Simulation summary

| Crystal | Space group | System | Theory | Remark | Result |
|---|---|---|---|---|---|
| RbCuGaF6 | C2, monoclinic | - | r²SCAN | - | root-mean-square displacement of Rb along one axis at 298 K 0.144 Å; root-mean-square displacement of Cu along one axis at 298 K 0.119 Å; root-mean-square displacement of Ga along one axis at 298 K 0.114 Å; root-mean-square displacement of F along one axis at 298 K 0.148 Å |
| BaFe2CmO5 | P4/mmm, tetragonal | - | r2SCAN+SOC | - | anisotropy constant K 0.47 MJ/m³; MCA energy 0.12 meV per magnetic atom |
| amorphous Zr68P19Si8Pt5 | - | - | r²SCAN | a learned potential made the glass; the density missed its lab check | Young modulus 101.457 GPa; mean coordination by solid-angle shells 11.763; mean bond length by solid-angle shells 3.053 Å |
| Cs2TiI4Cl2 | C2/m, monoclinic | - | r2SCAN+rVV10 shifted to the HSE06 gap | - | α_direct at λ = 589 nm 6.8 per μm |
| EuPtCd | Pnma, orthorhombic | - | r2SCAN+U | - | paramagnetic Curie–Weiss temperature 22 K |
| Ba3(VO)2(PO4)4 | P-1 | interstitial O, in equilibrium with the phases into which the crystal would decompose | r2SCAN with HSE06 band edges | - | defect formation energy ΔHD,q (q = +2, EF = EV) 0.89 eV |
| Cu2CdSnSe2S2 | Fmm2, orthorhombic | - | GW (G0W0@HSE06) | - | calculated lowest direct bandgap 1.12 eV; calculated Eg^SOC 1.11 eV; calculated lowest direct energy gap with spin–orbit effects 1.11 eV |
| CoRh | Pmma, orthorhombic | - | r2SCAN+SOC | - | μ_orb of Rh (spins ∥ a) 0.060 μB; orbital moment μL of Co for spins parallel to the c axis 0.098 μB; orbital moment μL of Rh for spins parallel to the c axis 0.057 μB |
| Nb2IrGa | Pmmm, orthorhombic | - | r²SCAN | - | modulus of the iridium nuclear quadrupole coupling e²Qq/h 287 MHz; highest pure quadrupole resonance frequency of iridium 145 MHz |
| TaPtCu | Imm2, orthorhombic | - | r²SCAN | - | tantalum electric field gradient (Vzz) 1.63 ×10²¹ V/m²; quadrupole asymmetry parameter for tantalum 0.67; platinum electric field gradient (Vzz) 1.22 ×10²¹ V/m²; quadrupole asymmetry parameter for platinum 0.65 |
| Zr3Ti2Ir3 | P63/mcm, hexagonal | 193Ir Mössbauer spectrum | r²SCAN | - | QS(Ir) 0.78 mm/s; iridium electric field gradient (Vzz) 5.00 ×10²¹ V/m²; quadrupole asymmetry parameter for iridium 0.24 |
| Hf3NiAu2Al3 | P-62m, hexagonal | 197Au Mössbauer spectrum | r²SCAN | - | QS(Au) -1.96 mm/s; gold electric field gradient (Vzz) -18.5 ×10²¹ V/m²; quadrupole asymmetry parameter for gold 0.00 |
| Ir2FeGa | I4/mmm, tetragonal | - | r2SCAN+SOC | - | orbital moment μL of Ir for spins parallel to the c axis 0.064 μB; orbital moment μL of Fe for spins parallel to the c axis 0.065 μB; orbital magnetic moment of iridium with spins along [110] 0.075 μB; orbital magnetic moment of iron with spins along [110] 0.078 μB |
| TaN (11-20) (P-62m) covered by cubic Al (100) | - | - | r2SCAN+rVV10 | - | V_CPD -0.73 eV |
| La3Pt2Au4 | C2/m | - | r²SCAN | - | platinum electric field gradient (Vzz) 31.0 ×10²¹ V/m²; quadrupole asymmetry parameter for platinum 0.91 |
| Co3Pd3Pt2 | Cmmm, orthorhombic | - | r²SCAN | - | platinum electric field gradient (Vzz) -4.51 ×10²¹ V/m²; quadrupole asymmetry parameter for platinum 0.79 |
| NiAuS2 | P63/mmc | 197Au Mössbauer spectrum | r²SCAN | - | QS(Au) -4.78 mm/s; gold electric field gradient (Vzz) -45.1 ×10²¹ V/m²; quadrupole asymmetry parameter for gold 0.00 |
| Sr3Ni4Ir2 | C2/m, monoclinic | - | r²SCAN | - | iridium electric field gradient (Vzz) 12.2 ×10²¹ V/m²; quadrupole asymmetry parameter for iridium 0.09; modulus of the iridium nuclear quadrupole coupling e²Qq/h 241 MHz; highest pure quadrupole resonance frequency of iridium 121 MHz |
| Sc3Rh4Sn | R-3m, rhombohedral | - | r²SCAN | elastically unstable | elastic stiffness constant C44 4.9 GPa; elastic stiffness constant C14 -47.0 GPa |
| Li5MnCl8 | Cmmm, orthorhombic | - | r2SCAN+SOC | - | μ_orb of Mn (spins ∥ a) 0.005 μB |
| SrAu2F8 | I-4 | - | r²SCAN | - | root-mean-square displacement of Sr along one axis at 298 K 0.134 Å; root-mean-square displacement of Au along one axis at 298 K 0.127 Å; root-mean-square displacement of F along one axis at 298 K 0.173 Å |
| HgBe2In2Cl6 | P-1, triclinic | - | r2SCAN+rVV10 | - | mercury electric field gradient (Vzz) -7.77 ×10²¹ V/m²; quadrupole asymmetry parameter for mercury 0.64; modulus of the mercury nuclear quadrupole coupling e²Qq/h 72.7 MHz; highest pure quadrupole resonance frequency of mercury 38.8 MHz |
| Zr6Co16Al7 | Fm-3m, cubic | - | r2SCAN+SOC | - | anisotropy constant K -0.21 MJ/m³; MCA energy -0.032 meV per magnetic atom |
| RhSi | Pnma, orthorhombic | - | r²SCAN | - | electronic thermal expansion coefficient αel 0.2 ppm/K |